Computed values

HSE predicts that nitrogen substituting for oxygen in amorphous indium gallium zinc oxide (In:Ga:Zn = 2:1:2) (O site with d(O–Zn) = 1.98 Å and d(O–In) = 2.08, 2.09 Å in the defect-free cell) (remark: a learned potential made the glass; not checked against measurements, and a related check on crystals missed; a single hole may be bound too weakly; one site in one model) has a transition level below conduction band (+1/0) of 0.90 eV, a transition level below conduction band (0/-1) of 0.53 eV, a transition level above valence band (+1/0) of 1.34 eV and a transition level above valence band (0/-1) of 1.71 eV.
rev-vdW-DF2 predicts that Cl on Sb's site in free-standing monolayer antimonene (buckled honeycomb) (remark: the same atoms are lower as another defect; its spin or shape changed in this method; such values missed their lab check) has a transition level above valence band (+1/0) of -0.53 eV, a transition level below conduction band (+1/0) of 1.75 eV and a transition level relative to the vacuum level (+1/0) of -5.49 eV.
r²SCAN predicts that substitutional Mg on Si sites at the (110) twin boundary of MnP-type NiSi (solute concentration at the boundary of 1 atom/0.68 nm²) (remark: not checked against measurements) has a segregation energy from a substitutional site in bulk NiSi (negative if bound) (most stable site) of -0.41 eV.
LDA predicts that Zn and V co-doped wurtzite AlN (25% and 12.5% of cation sites, respectively) (fully relaxed, one Al30Zn12V6N48 SQS, lowest unconstrained polarization switching pathway found for 48 f.u.) (remark: not checked against measurements) has a switching barrier of 68.8 meV per formula unit.
r2SCAN ΔSCF on r2SCAN+rVV10 geometries gives a surface Ru atom (bonded to 9 Ru, and to F of the adsorbate; level with the adsorbate-free surface's top heavy atom; one of 3 alike) beside intact adsorbed TaF5 on bare Ru(0001) surface (θ = 0.99 nm⁻²) (remark: its lab check passed, but had no case like this) a core-level Ru 3d5/2 binding energy (from the Fermi level, calibrated to one measured line) of 279.80 eV, a core-level Ru 3d5/2 binding-energy shift (relative to the substrate's own line) of -0.19 eV, an initial-state part of the Ru 3d5/2 shift (relative to the substrate's own line) of -0.12 eV and a final-state (screening) part of the Ru 3d5/2 shift (relative to the substrate's own line) of -0.07 eV.
r²SCAN predicts that an O atom (bonded to 3 Ga at 1.86 to 1.92 Å) (the higher in coupling of 2 such) in amorphous-phase Ga2O3 (defect-free quenched configuration #3) (remark: such values missed their lab check; a learned potential made the glass) has a quadrupole coupling C_Q of ¹⁷O of 5.21 MHz and a field-gradient asymmetry η of 0.38.
r2SCAN+rVV10 on rescaled PBEsol geometries predicts that atomic sulfur adsorbed on the (111) surface of copper in Fm-3m (non-reconstructed (557) slab, terraces 12.4 Å across, S at the (100)-type close-packed step, line density 1/(7.6 Å), S–Cu bonds: 2 to the step edge, 2 to the step foot, 1 to the terrace) (remark: not checked against measurements) has an energy relative to its best terrace site of -0.49 eV.
transition-state theory on RPBE with PBEsol's prefactor predicts that a single Ir adatom at an A step (with a square microfacet), with Ni in every second site of its edge, of Ir(111) (remark: the same calculation in r2SCAN+rVV10 missed its lab check on barriers; the adatom is metastable, as it's lower once it enters or rearranges the surface; the added element's arrangement is assumed) has a rate per path of descending the step by a hop (25 °C) of 0.18 s⁻¹, a rate per path of descending the step by a hop (100 °C) of 72 s⁻¹, a rate per path of descending the step by a hop (250 °C) of 68000 s⁻¹ and a rate per path of descending the step by a hop (400 °C) of 3e+06 s⁻¹.
CCSD(T)//ωB97X-D3(BJ) predicts that the gas-phase dissociative ionization e⁻ + InH2(NEtMe) → InH2 + NEtMe⁺ (rearranged) + 2 e⁻ (remark: not checked against measurements) has a thermochemical threshold energy at 0 K of 8.02 eV.
transition-state theory with Eckart tunneling on r2SCAN-D4//ωB97X-D3(BJ) predicts that the reaction MoF6(g) + Si2H6(g) → Mo(SiH3)F5(g) + SiH3F(g) (remark: not checked against measurements) has a log10 of the rate constant in cm³ molecule⁻¹ s⁻¹ (100 °C, high-pressure limit) of -37.5, a log10 of the rate constant in cm³ molecule⁻¹ s⁻¹ (200 °C, high-pressure limit) of -32.7, a log10 of the rate constant in cm³ molecule⁻¹ s⁻¹ (300 °C, high-pressure limit) of -29.5 and a log10 of the rate constant in cm³ molecule⁻¹ s⁻¹ (400 °C, high-pressure limit) of -27.2.
PBE0-D3(BJ)//ωB97X-D3(BJ) predicts that the gas-phase dissociative electron attachment e⁻ + InMe(NEt2) → InMe⁻ + NEt2 (remark: not checked against measurements) has a thermochemical threshold energy at 0 K of 0.79 eV.
CCSD(T)//ωB97X-D3(BJ) predicts that vapor-phase SnF(OH)2 splitting into neutral SnF(OH) and OH fragments (remark: not checked against measurements) has a bond dissociation energy at 0 K of 1.66 eV.
r²SCAN predicts that Mn at the Σ19 symmetric tilt grain boundary of bcc Mo with boundary plane (116) and tilt axis [1-10] (one Mo atom replaced by solute per 0.61 nm² of GB, 1.9 Å from the boundary plane) (remark: this method missed its lab check) has a segregation energy from a substitutional site in bulk Mo (negative if bound) of -0.23 eV.
transition-state theory on rev-vdW-DF2//r2SCAN+rVV10 gives the reaction GeH4(g) → GeH3* + H* (dissociative adsorption; GeH3 goes to the Ge atom and H to the Si atom) at the two atoms of one dimer (bare Si and bare Ge) on bare Si0.75Ge0.25(001)-2×1 surface, epitaxially strained to silicon (−1.0%) (2.36 nm² supercell) (remark: r2SCAN+rVV10 missed its lab check on barriers; one random arrangement of the alloy; other bonds change too) a log10 of the rate of crossing the barrier in s⁻¹ (from the gas at 1 Torr, per free site, 400 °C) of 2.9, a log10 of the rate of crossing the barrier in s⁻¹ (from the gas at 1 Torr, per free site, 600 °C) of 3.1, a log10 of the rate of crossing the barrier in s⁻¹ (from the gas at 1 Torr, per free site, 800 °C) of 3.2, a log10 of the rate of crossing the barrier in s⁻¹ (from the gas at 1 Torr, per free site, 1000 °C) of 3.3, a log10 of the rate constant of crossing the barrier in s⁻¹ (from the adsorbed state, 400 °C) of 9.8 and a log10 of the rate constant of crossing the barrier in s⁻¹ (from the adsorbed state, 600 °C) of 10.5.
LAK + Landauer transport predicts that the asymmetric 61.9° grain boundary (1 -5 5)/(-7 -1 1) (Σ17) in CsCl-type NiAl (remark: the same calculation in r2SCAN missed its lab check on pure metals' clean boundaries) has a specific resistance of 0.792 fΩ m², a mean electron reflection probability (incident from the (1 -5 5) grain) of 45.9 %, a mean electron reflection probability (incident from the (-7 -1 1) grain) of 42.9 % and a Landauer conductance per area of 0.5608 ×10¹⁵ S/m².
LAK ΔSCF on r2SCAN geometries predicts that the O atom (of those within 4 Å) whose 1s level changes most at interstitial H (charge -1) in gallium zinc oxide (amorphous, 1 Ga per 2 Zn) (remark: not checked against measurements; a learned potential made the glass; some sites include a lasting rearrangement of the glass; most sites probably have a lower form) has a scatter (1σ) of the core-level O 1s binding-energy shift (over 8 sites) of 0.27 eV.